Computed values

formula, space group, case, functional, remark, result
triclinic HFeO₂, No. 1, "substitutional zinc on the iron site (site 2 of 2), 1 in 16", rVV10, doubtful: the cell isn't fully relaxed, total spin moment per cell 4 Bohr magnetons; maximum local spin moment 3.570 Bohr magnetons
MgSc2SnN4, Pmm2, "neutral Sc vacancy (site 2 of 2), 32-atom cell", r²SCAN+D3(BJ)-ATM, "doubtful: the moment doesn't fit the electron count, so bands are partly filled on this k-mesh", total spin moment per cell 2.894 Bohr magnetons; maximum local spin moment 0.654 Bohr magnetons
ZrS2, -, "V substituting for Zr in a sheet, 6.25% V", r²SCAN, -, total spin moment per cell 1 Bohr magnetons; maximum local spin moment 1.124 Bohr magnetons
monoclinic Na₂NiPbO₄, No. 10, "neutral hydrogen interstitial, 32-atom cell", r²SCAN, -, total spin moment per cell 8.944 Bohr magnetons; maximum local spin moment 1.683 Bohr magnetons
orthorhombic CsH₂I, No. 59, "substitutional tellurium on the iodine site, 1 in 8", PBEsol+D3(BJ), -, total spin moment per cell 1 Bohr magnetons; maximum local spin moment 0.423 Bohr magnetons
Cs5CuBi2, R-3m, "neutral Bi-on-Cu antisite, 32-atom cell", r²SCAN+D4, -, total spin moment per cell 2 Bohr magnetons; maximum local spin moment 0.368 Bohr magnetons
orthorhombic Na₄Ag₂PSb, No. 38, "substitutional germanium on the antimony site, 1 in 4", TM, -, total spin moment per cell 0.924 Bohr magnetons; maximum local spin moment 0.190 Bohr magnetons
orthorhombic InGaSe₂, No. 25, "substitutional lead on the gallium site (site 2 of 2), 1 in 8", r²SCAN+rVV10, doubtful, total spin moment per cell 0.333 Bohr magnetons; maximum local spin moment 0.057 Bohr magnetons
orthorhombic Ga₇BAs₄Sb₄, No. 38, "substitutional iron on the gallium site (site 3 of 5), 1 in 14", r²SCAN+rVV10, "doubtful: the moment doesn't fit the electron count, so bands are partly filled on this k-mesh", total spin moment per cell 3.593 Bohr magnetons; maximum local spin moment 3.202 Bohr magnetons
MgCu2P2O8, P1, "neutral P interstitial, 26-atom cell", PBEsol, "doubtful: the moment doesn't fit the electron count, so bands are partly filled on this k-mesh", total spin moment per cell 1.284 Bohr magnetons; maximum local spin moment 0.436 Bohr magnetons
B-Ta2O5, C2/c, "Ir substituting for Ta, 1 in 8", PBEsol, -, total spin moment per cell 2 Bohr magnetons
Zn₂SiO₄-V, -, "substitutional manganese on the silicon site, 1 in 4", r²SCAN, -, total spin moment per cell 3 Bohr magnetons; maximum local spin moment 2.476 Bohr magnetons